Compound	Functional	Remark	Result
individual Ir atom on a free-standing 1H-MoTe2 membrane with a single-atom Mo vacancy	r2SCAN+rVV10	not checked against measurements; a trap on the path costs more to leave; leaving the opening costs more	ΔE‡ for passage through the sheet, relative to the landing site 0.59 eV
one Ta atom on free-standing monolayer GaS with one S vacancy in the upper face	RPBE on r2SCAN+rVV10 geometries	not checked against measurements; the top is a crossing of two electronic states; a trap on the path costs more to leave; from below, a trap on the path costs more to leave; assumes that the spin changes freely; this method shows no barrier at that structure	bottom-to-top penetration barrier (Eb) from the as-landed adsorbed state -0.07 eV
one Pt atom on unsupported perfect graphene	r2SCAN+rVV10	not checked against measurements	ΔE‡ for passage through the sheet, relative to the landing site 9.12 eV
single Ti adatom on a free-standing pristine GaS monolayer	r2SCAN+rVV10	not checked against measurements; a trap on the path costs more to leave; the highest hop lies on one face, not in the crossing	ΔE‡ for passage through the sheet, relative to the landing site 0.04 eV